compound	space group	system	method	remark	result
monoclinic Ag<sub>3</sub>SbO<sub>4</sub>	P2/c	-	r2SCAN	-	theoretical density 7.62 g/cm^3; E<sub>hull</sub> (compound itself excluded from the hull) 9 meV/atom; crystal binding energy relative to isolated atoms 3.58 eV per atom
Hg6SiAs2S2F6	R3m	-	r2SCAN+rVV10	-	theoretical density 7.75 g/cm^3; crystal binding energy relative to isolated atoms 3.06 eV per atom
rhombohedral Sc<sub>8</sub>RbCl<sub>8</sub>	R-3m	-	r2SCAN+rVV10	-	shear modulus μ 15 GPa; modulus of elasticity in tension 39 GPa
hexagonal Ag<sub>2</sub>Rb<sub>11</sub>Cs<sub>2</sub>P<sub>5</sub>	P6<sub>3</sub>/mmc	-	HSE06	-	computed direct band gap 1.01 eV; computed energy gap including spin-orbit interaction 0.78 eV
rhombohedral Zn<sub>8</sub>Cd<sub>7</sub>EuTe<sub>8</sub>Se<sub>8</sub>	R3m	-	r2SCAN+rVV10	the magnetic order is undecided	maximum local magnetic moment 6.80 μ_B; volume magnetization μ<sub>0M</sub> 0.00 T; energy by which FM order is favored over the best competing order -1 meV per magnetic atom
Tb2GaAlO6	P21/c	-	HSE06	4f moments left out	magnetic moment per atom 0.00 μB/atom
Tb6FeSb2	No. 189	(10-10) slab	r2SCAN	-	E<sub>surf</sub> 0.91 J m⁻²
Hf2Ni2SnGe	P-4m2	-	HSE06	-	computed VBM–CBM gap 0.57 eV